First-principles data

Within PBEsol + Landauer transport, Ta substituting for Ti at the (011) twin boundary in C54 TiSi2 (0.88 solute atoms per nm², with a the shortest axis and c the longest) (remark: the same calculation in r2SCAN missed its lab check on pure metals' clean boundaries; the solute hardly binds there; the solute's site lies off the boundary plane; may not be converged) is found to have a ΔRA relative to the clean boundary of 0.054 fΩ m², a resistance–area product (RA) of 0.837 fΩ m², a mean electron reflection probability of 33.9 % and a Landauer–Büttiker conductance per unit area of 0.4043 ×10¹⁵ S/m².
A S–O defect pair (S(O)–O(i)) in α-quartz SiO2 (charge state +1, C1 symmetry) was studied in PBEsol at r2SCAN's lattice, where its bond length r(O–S) in the defect centre equals 1.597 Å.
CCCCO* → CCC* + CO* on Ru(10-11) was studied in r2SCAN+rVV10//rev-vdW-DF2 (remark: not checked against measurements), where its reaction energy at infinite separation of the adsorbed species equals -0.98 eV.
Within r2SCAN on r2SCAN+rVV10 geometries, the reaction Ta-N + H2O → Ta-OH + H-N of one molecule with one Ta-N bond in amorphous Ta3N5 (mean over 3 typical bonds) (remark: the same calculation in r2SCAN+rVV10 missed its lab check on reaction energies; a learned potential made the glass; the search is unsure in glasses with a metal; many such bonds gave no path; at some sites the attacked bond doesn't fully break) is found to have a ΔrE relative to the infinitely separated molecule and glass, negative if exoergic of -0.53 eV.
B on Si's site next to Hf on Si's site in β-Si3N4 [P63/m] (charge -1, C1 but nearly Cs symmetry, local vibrational mode: the highest of 3, in a phonon gap) was studied in DFT-r2SCAN, where its proportion of the vibrational mode's kinetic energy carried by an N neighbour 1.58 Å away from the B of the defect (greater share of 2 such neighbours) equals 0.23, its mode kinetic energy fraction on the defect B equals 0.22, its fraction of the mode's kinetic energy on an N atom 1.58 Å from the defect's B (smaller fraction of 2 such atoms) equals 0.18, its mode kinetic energy fraction on N at 1.78 Å from the defect's B equals 0.03 and its polar angle θ of the displacement relative to c (defect B) equals 8 deg.
An In atom (bonded to 6 O at 2.06 to 2.44 Å) in a-InGaZnO (In:Ga:Zn = 4:2:3) (quenched sample no. 5, free of defects) was studied in DFT-r2SCAN (remark: such values missed their lab check, which had only other elements; a learned potential made the glass; the sign means little, as η is near 1), where its ¹¹⁵In quadrupole coupling C_Q (eQV_zz/h) equals -314 MHz and its quadrupolar asymmetry parameter ηQ equals 0.93.
Pb on Ga's site in wurtzite GaN [P63mc] (charge +1, no free-carrier scattering, averaged over directions) was studied in PBEsol (partly with r2SCAN force constants) + T-matrix and Boltzmann transport (remark: the same calculation in r2SCAN missed its lab check on dopants that give free carriers; the defect's scattering is probably a little low; from a small supercell, whose images affect the defect strongly), where its kL (300 K, defect conc. 1e17 cm⁻³) equals 223 W/(m·K), its lattice component of the thermal conductivity at room temperature with 1 × 10¹⁸ defects per cm³ equals 216 W/(m·K), its lattice heat conductivity for 1 × 10¹⁹ defects per cubic centimeter at room temperature equals 179 W/(m·K), its lattice thermal conductivity at room temperature for a defect concentration of 1 × 10²⁰ cm⁻³ equals 94.5 W/(m·K) and its 300 K lattice thermal conductivity at a defect density of 1E21 cm-3 equals 29.8 W/(m·K).
The reaction Si3H8(g) → Si3H7* + H* (dissociative adsorption) at neighbouring atoms of two dimers in one row (bare Si and bare Si) on clean Si(001)-2×1 (2.36 nm² cell) was studied in HSE06-D3(BJ)//r2SCAN+rVV10 (remark: not checked against measurements; other bonds change too), where its E_rxn (product vs. separated reactants) equals -3.91 eV.